Computed values

HfZr2ZnO [Cmc21] | MACE-MPA-0 (machine-learned potential) | E$_f$ -1.2 eV/atom
Ni$_5$Cu [P$\bar{6}$m2, No. 187], (11$\bar{2}$0) facet, 6.1 Å film | PBEsol | electron work function 4.7 eV
ordered Ta$_{0.2}$Nb$_{0.8}$ [I4/m, No. 87], point defect Mo$_\text{Ta}$, 1 in 5 | r2SCAN | lattice parameter along the a axis 7.370 Å | c 3.297 Å | average of the 8 shortest interatomic distances from the doping site 2.824 Å | relative variation of the volume per atom -0.627 %
AlB2-type TiB2 [P6/mmm] | HSE06 | N(E) within ~0.4 eV of E$_F$ 0.109 states/eV per atom
HfCoSi3 [Cmmm], (010) surface, 10.2 Å film | HSE06 | N(E) within ~0.2 eV of E$_F$ 0.546 states/eV per atom
wolframite nickel tungstate, point defect As$_\text{W}$, 12.5% As | PBEsol+DMFT (remark: not the ground state) | largest long-lived d-shell local moment in the paramagnetic state 1.808 Bohr magnetons | highest instantaneous on-site magnetic moment of the d electrons 1.869 Bohr magnetons
CdPSe2S [C2/m] | LDA+SOC (remark: doubtful: it includes the strain energy of another functional's geometry) | E$_f$ -0.3 eV/atom
CrCo$_2$Zn$_2$ [I4/mmm, No. 139], neutral point defect Co$_\text{Cr}$, 25-atom cell, from the pure elements | TM (remark: doubtful: it includes the strain energy of another functional's geometry) | formation energy E$_f$ 0.2 eV